Calculated properties

r2SCAN+D3(BJ)-ATM gives Se_O (site 3 of 4) in monoclinic Ba1 O4 Te1 in P21/c, no. 14 (1 in every 32 substituted) (remark: doubtful: it includes the strain energy of another functional's geometry) a substitutional energy of 3.26 eV.

r2SCAN predicts that Sb_Sn (site 2 of 4) in triclinic C1 Ge1 Si6 Sn4 in P1, no. 1 (1 in every 12 substituted) has a substitutional energy of 0.50 eV.

r2SCAN predicts that O substituting for N (next to 3 Hf and 3 Zr) in Hf2Zr2VN5 in R-3m (1 in 20) (remark: doubtful) has a substitutional energy of -2.73 eV.

r2SCAN gives Co_Ni (next to 2 In, 8 Ni and 2 Sn) in tetragonal In1 Ni6 Sn1 in P4/mmm, no. 123 (1 in every 24 substituted) (remark: doubtful) a substitutional energy of 0.44 eV.

r2SCAN gives Rh substituting for Cu in chalcopyrite CuInS2 in I-42d (1 in 8) (remark: doubtful: the run may have ended in a false, metastable or unconverged electronic or spin state) a substitutional energy of 1.69 eV.

r2SCAN gives Zn substituting for Pd (site 1 of 2) in D022 TaPd3 in I4/mmm (1 in 27) a substitutional energy of 0.35 eV.

r2SCAN+D3(BJ)-ATM predicts that Na_Zn in spinel ZnGa2O4 (1 in every 8 substituted) has a substitutional energy of 2.43 eV.

rev-vdW-DF2 predicts that Ni_Zn in trigonal Al7 Zn2 in P-31m, no. 162 (1 in every 6 substituted) (remark: doubtful: it includes the strain energy of another functional's geometry) has a substitutional energy of -0.87 eV.

TPSS predicts that K_Ca in tetragonal Ag1 As1 Ca1 O4 in I-4, no. 82 (1 in every 4 substituted) (remark: doubtful: it includes the strain energy of another functional's geometry) has a substitutional energy of 3.68 eV.

r2SCAN-L predicts that Cd_Pd in tetragonal Au3 Pd1 Zr2 in P4mm, no. 99 (1 in every 4 substituted) (remark: doubtful: it includes the strain energy of another functional's geometry) has a substitutional energy of 1.62 eV.

optPBE-vdW gives Li_Ti (7-fold site) in tetragonal Te4 Ti5 in I4/m, no. 87 (1 in every 15 substituted) a substitutional energy of -0.02 eV.

PET-MAD-S 1.6 (machine-learned potential) predicts that Sb_Ti in B11 TiAg (1 in every 16 substituted) has a substitutional energy of -0.15 eV.